willemite-II Si3N4, point defect Ge_{Si}, substitution level 1/12 by PBEsol -> substitution energy 2.4 eV
W-Mo compound W2Mo in I4/mmm, (001) slab, 14.2 Å thick by BLYP -> density of states within about 0.2 eV of the Fermi level 0.820 states/eV per atom
rock salt LuS, point defect Ti_{Lu}, substitution level 1/16 by PBEsol -> lattice constant a 5.288 Å, mean distance from the doped site to its 6 nearest neighbours 2.582 Å, change in volume per atom -1.069 %
MoSSe in P-6m2, point defect N_{S}, doped with 12.5% nitrogen by PBE+D3(BJ) -> lattice constant a 3.198 Å, lattice constant c 12.33 Å, mean distance from the doped site to its 3 nearest neighbours 2.015 Å, change in volume per atom -1.460 %
Al-Ag compound AlAg in P4/mmm, neutral point defect V_{Ag} (next to 8 Ag and 4 Al), 24-site supercell by r²SCAN -> mean outward shift of the defect site's first shell of neighbours -0.031 Å, largest shift of a host atom 0.072 Å
Au in Fm-3m, point defect Mn_{Au}, substitution level 1/27 by PBEsol (remark: doubtful) -> substitution energy 0.1 eV
C54 TiSi2(001) slab in Fddd, 4.3 Å thick by PET-MAD-S 1.6 (machine-learned potential) -> surface energy 1.9 J/m2
Sr4As2O, (100)-oriented film, ~7 Å thick, indexed on the ordered crystal's axes, outermost Sr replaced by Ca by PBE+D3 -> calculated band gap 0.0 eV
tungsten molybdenum sulfide (WMoS4) in P-3m1, neutral point defect W_{i}, 36 atoms per supercell, pure elements as reference by MACE-MPA-0 (machine-learned potential) (remark: doubtful: it includes the strain energy of another functional's geometry) -> formation energy 4.3 eV
Hf4CN2(100) slab in I4/mmm, 11.2 Å thick by PET-OMat-S (machine-learned potential) -> surface energy 1.6 J/m2
tantalum niobium oxide (TaNbO5) in Pm, point defect P_{O} (site 5 of 5), substitution level 1/20 by PBE -> net spin moment of the cell 0.999 μB, largest spin moment on one atom 0.348 μB
3C-SiC in F-43m, (110) surface, 10.8 Å film, hydrogen-capped by revPBE (remark: doubtful: it includes the strain energy of another functional's geometry) -> surface energy relative to the bulk and H2 molecules -0.105 J/m²
SrCa2F6, (110) film, about 10 Å thick ({111} on the underlying cubic axes), with H for the outermost F by PBE -> electron affinity 1.3 eV
CSi3 in R-3 by GFN1-xTB (tight binding) (remark: doubtful: the cells may differ in a second way, such as a distortion that only some of them made, so their differences needn't come from the stated change) -> volume 15 Å³/atom
Sn3Ge3N8 in R3 by PBEsol -> lattice constant a 10.06 Å, lattice constant c 6.247 Å
In2Al3P2As3 in R3m by PBEsol -> lattice constant a 4.071 Å, lattice constant c 49.87 Å